Calculated properties

Within BEEF-vdW, the $\mathrm{Va_{In}}^{×}$ defect (next to 4 As) in monoclinic AlAsInSb in Cm (32-atom supercell, referenced to the pure elements) (remark: doubtful: it includes the strain energy of another functional's geometry) is found to have an E$_{form}$ of 2.62 eV.
The $\mathrm{Va_{Pt}}^{×}$ defect (site 2 of 4) in trigonal Pt$_{4}$SSe$_{2}$Te$_{5}$ in P3m1 (36-atom supercell, referenced to the pure elements) was studied in r2SCAN+rVV10, where its E$_{form}$ equals 1.91 eV.